formula  space group  case  theory  remark  result
a-GaZnO (Ga:Zn = 1:5)  -  O atom (bonded to 4 Zn; 3.02 Å from the defect) at an O vacancy holding one H (charge -1; as H on metal; the missing O was bonded to 2 Ga and 1 Zn; nearest metals Ga at 1.7 Å, Zn at 1.8 Å, Ga at 2.5 Å, Zn at 3.1 Å and Zn at 3.3 Å)  HSE06 on r²SCAN geometries  such values missed their lab check; a learned potential made the glass; metals trap two of the electrons, and in HSE06 such forms are almost never as stable as charge +1  quadrupole coupling C_Q of ¹⁷O 2.29 MHz
Cu  Fm-3m  Na on Cu's site  optB86b-vdW on r²SCAN geometries  not checked against measurements  solution energy (against bulk Na) 1.45 eV
ZB InP  -  B<sub>P</sub> center, defect charge of -2  HSE  -  distance from B to In (the 4 nearest In) 2.26 Å; stretching force constant between B and In (the 4 nearest In) 7.4 eV/Å²
alpha-quartz SiO<sub>2</sub>  No. 154  P<sub>Si</sub>–O<sub>i</sub> complex, charge +1, C1 symmetry, local vibrational mode: the 2nd highest of 2, shared by the defect's P and O, in a phonon gap  r²SCAN  its lab check passed, but had no case like this  isotope shift of the harmonic wavenumber (¹⁸O in place of ¹⁶O at the defect's O) -17.3 cm-1; isotope shift of the harmonic wavenumber (¹⁸O in place of ¹⁶O at an O 1.47 Å from the defect's O) -18.7 cm-1